Calculated properties

crystal	case	theory	remark	stable charge with the Fermi level at the VBM of monoclinic HfO2 [e]	stable charge with the Fermi level at the CBM of monoclinic HfO2 [e]
interstitial H near the interface of monoclinic HfO2(001) on amorphous SiO2	0.5 Å into the amorphous SiO2 from interface 2, bonded to 1 O at charge +1, bonded to 2 Hf at charge -1	TASK	one site in one model; shallow levels aren't counted	1	-1